[r2SCAN + SOC] alpha-BaAl2Ge2 (remark: The undoped crystal's own electrons and holes change the coefficient by 10 μV/K or more up to 10²⁰ per cm³ at 300 K, up to 10²⁰ at 600 K and up to 10²⁰ at 900 K, and the second set's often at heavier doping and lower temperature too. Those values, of which some even have their sign reversed, hang on the overlap, and on giving electrons and holes the same relaxation time. r2SCAN can close a real gap. HSE06 gives these bands no gap): intrinsic Seebeck coefficient at 300 K = -7 uV/K
[HSE06 + SOC] AgPtAsS2 (space group #36): thermoelectric power of the undoped crystal parallel to the a axis at 300 K = 64 uV/K, thermoelectric power of the undoped crystal parallel to the a axis at 900 K = -14 uV/K, thermoelectric power of the undoped crystal parallel to the b axis at 300 K = -430 uV/K
[r2SCAN + SOC] SrYCuSe3 (space group Cmcm): S_c (undoped, 600 K) = 114 uV/K, S_c (undoped, 900 K) = 43 uV/K
[HSE06 + SOC] monoclinic NiP2: intrinsic Seebeck coefficient at 600 K = -329 uV/K, intrinsic Seebeck coefficient at 900 K = -256 uV/K
[HSE06 + SOC] HgCd3S4 (space group Pmn21): intrinsic Seebeck coefficient at 900 K = -708 uV/K
[r2SCAN + SOC] antiperovskite Sr3GeO (space group #62) (remark: The undoped crystal's own electrons and holes change the coefficient by 10 μV/K or more up to 10¹⁸ per cm³ at 600 K and up to 10¹⁹ at 900 K, and the second set's often at heavier doping and lower temperature too. Those values hang on the gap, and on giving electrons and holes the same relaxation time. r2SCAN usually makes a gap too narrow. HSE06 gives these bands a gap of 0.70 eV): intrinsic Seebeck coefficient at 900 K = -14 uV/K
[r2SCAN + SOC] AgCuS (space group #62) (remark: The undoped crystal's own electrons and holes change the coefficient by 10 μV/K or more up to 10¹⁸ per cm³ at 600 K and up to 10¹⁹ at 900 K, and the second set's often at heavier doping and lower temperature too. Those values, of which some even have their sign reversed, hang on the gap, and on giving electrons and holes the same relaxation time. r2SCAN usually makes a gap too narrow): intrinsic Seebeck coefficient at 300 K = 259 uV/K
[HSE06 + SOC] Bi2Ge2Se5 (space group #164): intrinsic Seebeck coefficient at 300 K = 13 uV/K, intrinsic Seebeck coefficient at 900 K = 80 uV/K
[HSE06 + SOC] BiTe2 (space group C2/m): intrinsic Seebeck coefficient along the least conductive principal axis at 300 K = -9 uV/K
[r2SCAN + SOC] orthorhombic Ta2NiSe5 (remark: The undoped crystal's own electrons and holes change the coefficient by 10 μV/K or more up to 10²⁰ per cm³ at 300 K, up to 10²¹ at 600 K and up to 10²¹ at 900 K, and the second set's often at heavier doping and lower temperature too. Those values, of which some even have their sign reversed, hang on the overlap, and on giving electrons and holes the same relaxation time. r2SCAN can close a real gap): thermoelectric power of the undoped crystal parallel to the a axis at 300 K = -6 uV/K
[r2SCAN + SOC] Sc2O2Se (space group #194): intrinsic Seebeck coefficient at 600 K = 119 uV/K
[HSE06 + SOC] SrGaAlTe4 (space group #125): thermoelectric power of the undoped crystal parallel to the a axis at 600 K = -700 uV/K, S_c (undoped, 600 K) = -248 uV/K